KCaNpBr<sub>6</sub> [P-31c] was studied in r²SCAN+U, where its distance to the convex hull equals 24 meV atom⁻¹ and its ρ<sub>calc</sub> equals 3.84 g/cc.